Computed values

An ordered monolayer of the phosphonic acid C18H39O3P (R-PO(OH)2 → RPO3* + H2, R = octadecyl) on bare Mo(110) (4.09 molecules per nm², 2 per cell) was studied in BEEF-vdW on rev-vdW-DF2 geometries (remark: this kind of calculation missed its lab check; such changes were mostly too negative), where its Φ_coated − Φ_uncoated equals -1.32 eV.

Within rev-vdW-DF2, an ordered monolayer of the carboxylic acid C11H5F17O2 (R-COOH → RCOO* + ½ H2, R = 1H,1H,2H,2H-perfluorodecyl) on pristine Cu(111) (areal density 3.04 nm⁻², 1-molecule supercell) (remark: this kind of calculation missed its lab check; such changes were mostly too negative) is found to have a Φ_coated − Φ_uncoated of 0.87 eV.

An ordered monolayer of the phosphonic acid C11H25O3P (R-PO(OH)2 → RPO3H* + H*, R = undecyl, H* on a surface anion) on clean monoclinic HfO2(001) (areal density 2.53 nm⁻², 2-molecule supercell) was studied in optB88-vdW on rev-vdW-DF2 geometries (remark: this kind of calculation missed its lab check; such changes were mostly too negative; protons moved, so the layer isn't quite the equation's product; includes a rearrangement of the surface), where its coating-induced work function change Δφ from the vacuum level shift under flat-band conditions equals -2.00 eV.

Within optB88-vdW on rev-vdW-DF2 geometries, an ordered monolayer of the thiol C12H10S (R-SH → RS* + H*, R = biphenyl-4-yl, H* on a surface anion) on pristine anatase TiO2(101) (areal density 5.17 nm⁻², 2-molecule supercell) (remark: this kind of calculation missed its lab check; such changes were mostly too negative) is found to have a coating-induced work function change Δφ from the vacuum level shift under flat-band conditions of -1.12 eV.

An ordered monolayer of the phosphonic acid C8H19O3P (R-PO(OH)2 → RPO3H* + H*, R = octyl, H* on a surface anion) on clean α-Al2O3(0001) surface (areal density 2.56 nm⁻², 1-molecule supercell) was studied in optB88-vdW on rev-vdW-DF2 geometries (remark: this kind of calculation missed its lab check; such changes were mostly too negative; protons moved, so the layer isn't quite the equation's product; includes a rearrangement of the surface), where its coating-induced work function change Δφ from the vacuum level shift under flat-band conditions equals -0.37 eV.

An ordered monolayer of the alcohol C8H18O (R-OH → RO* + H*, R = octyl, H* on a surface anion) on clean monoclinic WO3(001) (areal density 3.69 nm⁻², 2-molecule supercell) was studied in BEEF-vdW on rev-vdW-DF2 geometries (remark: this kind of calculation missed its lab check; such changes were mostly too negative; protons moved, so the layer isn't quite the equation's product), where its coating-induced work function change Δφ from the vacuum level shift under flat-band conditions equals -1.81 eV.

An ordered monolayer of the sulfonic acid C12H26O3S (R-SO3H → RSO3* + H*, R = dodecyl, H* on a surface anion) on bare monoclinic ZrO2(-111) (4.51 molecules per nm², 2 per cell) was studied in r2SCAN+rVV10 on rev-vdW-DF2 geometries (remark: this kind of calculation missed its lab check; such changes were mostly too negative), where its coating-induced work function change Δφ from the vacuum level shift under flat-band conditions equals -0.35 eV.

An ordered monolayer of the thiol C18H38S (R-SH → RS* + ½ H2, R = octadecyl) on bare Ag(111) (5.56 molecules per nm², 2 per cell) was studied in BEEF-vdW on rev-vdW-DF2 geometries (remark: this kind of calculation missed its lab check; without the metal adatoms that real thiolates bind; such changes were mostly too negative), where its Φ_coated − Φ_uncoated equals -0.69 eV.

Within optB88-vdW on rev-vdW-DF2 geometries, an ordered monolayer of the thiol C2H6S (R-SH → RS* + ½ H2, R = ethyl) on pristine W(110) (areal density 4.72 nm⁻², 1-molecule supercell) (remark: this kind of calculation missed its lab check; such changes were mostly too negative; noisy by about 0.05 eV) is found to have a Φ_coated − Φ_uncoated of -2.07 eV.

An ordered monolayer of the phosphonic acid C2H7O3P (R-PO(OH)2 → RPO3H* + ½ H2, R = ethyl) on pristine Ru(0001) (areal density 4.54 nm⁻², 2-molecule supercell) was studied in r2SCAN+rVV10 on rev-vdW-DF2 geometries (remark: this kind of calculation missed its lab check; such changes were mostly too negative), where its Φ_coated − Φ_uncoated equals -2.71 eV.

Within BEEF-vdW on rev-vdW-DF2 geometries, an ordered monolayer of the carboxylic acid C13H26O2 (R-COOH → RCOO* + H*, R = dodecyl, H* on a surface anion) on bare Cu2O(111) (3.23 molecules per nm², 1 per cell) (remark: this kind of calculation missed its lab check; such changes were mostly too negative; a non-stoichiometric surface may be more stable; protons moved, so the layer isn't quite the equation's product; includes a rearrangement of the surface) is found to have a coating-induced work function change Δφ from the vacuum level shift under flat-band conditions of -1.05 eV.

An ordered monolayer of the carboxylic acid C12H24O2 (R-COOH → RCOO* + ½ H2, R = undecyl) on pristine Co(0001) (areal density 5.44 nm⁻², 2-molecule supercell) was studied in rev-vdW-DF2 (remark: this kind of calculation missed its lab check; such changes were mostly too negative), where its Φ_coated − Φ_uncoated equals -1.62 eV.

Within rev-vdW-DF2, an ordered monolayer of the phosphonic acid C18H39O3P (R-PO(OH)2 → RPO3* + H2, R = octadecyl) on clean TiN(100) (areal density 3.2 nm⁻², 2-molecule supercell) (remark: this kind of calculation missed its lab check; such changes were mostly too negative) is found to have a Φ_coated − Φ_uncoated of 0.71 eV.